Simulation summary

## aluminium nitride, substitutional selenium impurity at the nitrogen site, charge +1, atom: N with 5 Al at 1.92 to 2.48 Å, 4.8 Å from the defect
PBEsol ΔSCF on r2SCAN geometries results
remark: such values missed their lab check
N 1s core-level shift relative to the perfect crystal: 0.70 eV